Computed values

DFT-PBE gives orthorhombic TlGaPAs (space group Pmm2) (+1.5% isotropic strain within the (001) plane) an energy relative to the unstrained cell of 2.939 meV/atom and a mean in-plane stress, positive in tension of 1.190 GPa.
GFN1-xTB (tight binding) predicts that rhombohedral titanium tungsten carbide (Ti$_4$WC$_5$) (space group R$\bar{3}$m) (-1% [0001] uniaxial strain) has an energy relative to the unstrained cell of 0.954 meV/atom and a uniaxial stress, positive in tension of -3.376 GPa.
CHGNet 0.3.0 (machine-learned potential) predicts that magnetite (triiron tetraoxide) (-1.2% [111] uniaxial strain) (remark: not the ground state) has an energy relative to the unstrained cell of -1.899 meV/atom and a uniaxial stress, positive in tension of -2.217 GPa.
DFT-PBE gives hexagonal indium aluminum oxide (InAlO$_3$) (space group P6$_3$/mmc) (+1% isotropic strain within the (10$\bar{1}$0) plane) an energy relative to the unstrained cell of 2.029 meV/atom and a mean in-plane stress, positive in tension of 2.846 GPa.
MACE-MPA-0 (machine-learned potential) predicts that 24R-carborundum (+3.6% biaxial strain in (0001), no Poisson relaxation) has an energy relative to the unstrained cell of 47.05 meV/atom and a mean in-plane stress, positive in tension of 18.26 GPa.
PET-MAD-S 1.6 (machine-learned potential) predicts that monoclinic ordered CuIn$_{0.5}$Al$_{0.5}$O$_2$ (space group C2/m) (+0.8% [010] uniaxial strain) has an energy relative to the unstrained cell of 0.395 meV/atom and a uniaxial stress, positive in tension of 1.385 GPa.
DFT (LDA) predicts that trigonal magnesium mercury zinc sulfide (MgHgZnS$_3$) (space group P3m1) (-1.6% isotropic strain within the (0001) plane) has an energy relative to the unstrained cell of 4.047 meV/atom and a mean in-plane stress, positive in tension of -1.768 GPa.
PET-MAD-S 1.6 (machine-learned potential) gives trigonal scandium gallium nitride (Sc$_2$GaN$_3$) (space group P$\bar{3}$m1) (+2.4% isotropic strain within the (0001) plane) an energy relative to the unstrained cell of 18.90 meV/atom and a mean in-plane stress, positive in tension of 11.37 GPa.